First-principles data

rev-vdW-DF2 predicts that solid Bi(C15H39N4Si3) (C15H39N4Si3 has SMILES C[Si](C)(C)[N-]CCN(CC[N-][Si](C)(C)C)CC[N-][Si](C)(C)C) (R-3 phase, molecular solid, 2 formula units in each primitive cell) has a ⟨Bi–N⟩ of 2.221 Å, a minimum intermolecular H–H distance of 2.27 Å, a shortest intermolecular d(C···H) of 3.00 Å and a minimum intermolecular C–C distance of 3.66 Å.